1. B_W substitutional defect in amorphous W2N, averaged over the different sites: DFT-r2SCAN (remark: not checked against measurements; a learned potential made the glass; some hops differ from the host atom's; only 1 site gave a value; sites were chosen for an easy hop of the host's atom) binding energy to a neighbouring W vacancy (positive if they attract) 0.02 eV, activation energy of the vacancy hop relative to W's own (barrier difference less binding) -0.01 eV
2. Zn_W substitutional defect in amorphous W2N, averaged over the different sites: RPBE on r²SCAN geometries (remark: not checked against measurements; a learned potential made the glass; sites were chosen for an easy hop of the host's atom) binding energy to a neighbouring W vacancy (positive if they attract) 0.08 eV
3. Ga_W substitutional defect in amorphous W2N, averaged over the different sites: PBEsol on r²SCAN geometries (remark: not checked against measurements; a learned potential made the glass; sites were chosen for an easy hop of the host's atom) binding energy to a neighbouring W vacancy (positive if they attract) 0.07 eV
4. Ru_W substitutional defect in amorphous WSi2, averaged over the different sites: PBEsol on r²SCAN geometries (remark: not checked against measurements; a learned potential made the glass; sites were chosen for an easy hop of the host's atom) binding energy to a neighbouring W vacancy (positive if they attract) 0.18 eV, barrier to hop into a neighbouring W vacancy 2.12 eV, activation energy of the vacancy hop relative to W's own (barrier difference less binding) -0.49 eV